formula & space group & functional & result & experimental value \\
\hline
WO3 & Pm-3m & DD-r2SCANH with spin-orbit coupling & calculated band gap 1.59 eV & WO3 (P21/c): band gap 2.8 eV (approximate) \\
rubidium silver vanadium sulfide (RbAg$_{2}$VS$_{4}$) & Ama2 & r2SCAN+rVV10 & energy of formation -0.79 eV/atom & - \\